Calculated properties

crystal; space group; case; theory; remark; ΔEf [eV per atom]
CoLa2SrBaTe2O12; R3, no. 146; -; r2SCAN; -; -2.42
Al2CuPtRu2; P4/mmm, no. 123; -; HSE06; doubtful: it includes the strain energy of another functional's geometry; -0.50
ScSbSe3; P21/m, no. 11; -; vdW-DF-C09; doubtful: it includes the strain energy of another functional's geometry; -1.02
ZnPd4Sr2Si3; P-4m2, no. 115; -; r2SCAN; -; -0.73
TaMo2TiS8; P-6m2, no. 187; -; MS1; doubtful: it includes the strain energy of another functional's geometry; -0.95
Os4Sb4TeS3; P1, no. 1; -; PBEsol; -; -0.23
Ga2AlSi3P3; Cm, no. 8; -; LDA; doubtful: it includes the strain energy of another functional's geometry; -0.29
V5B2C; I4/mcm; -; HSE06; -; -0.72
MgBeSi2As4; I-4; -; HSE06; -; -0.32
La3NTe3; C2/m, no. 12; -; PBEsol; -; -1.61
U3CeB3C5; Pmm2, no. 25; -; HSE06; doubtful: it includes the strain energy of another functional's geometry; -0.47
Zn8AuCuHf2; Immm, no. 71; -; GAM; doubtful: it includes the strain energy of another functional's geometry; -0.05
Zn5Mg3O8; Pm, no. 6; -; SevenNet-0 (machine-learned potential); -; -1.91
InAuMg; F-43m, no. 216; -; r2SCAN; -; -0.46
CuNiCa3; P21/m, no. 11; -; PBEsol; -; -0.04
Zn2Cd3MgTe5S; Cm, no. 8; -; LDA; doubtful: it includes the strain energy of another functional's geometry; -0.36
AgNiSe3; C2/m, no. 12; -; r2SCAN; -; -0.18
In5S7; C2/m, no. 12; -; HSE06; doubtful: it includes the strain energy of another functional's geometry; -0.57
TiHf3S8; R-3m, no. 166; freestanding sheet, 1 layer; PET-OMat-S+D3(BJ) (machine-learned potential); -; -1.52
Mg2AgGaSe4; I-42m; -; r2SCAN+rVV10; -; -0.98
Al5Pd4Mn; P4/mmm, no. 123; -; r2SCAN; -; -0.77
Mn3ScS4; Pm-3m, no. 221; -; r2SCAN; not the ground state; -1.33
Ni4PdPt2; R3m, no. 160; -; PBEsol; -; 0.06
Mo4W2TaTi; R-3m, no. 166; -; r2SCAN+rVV10; -; -0.13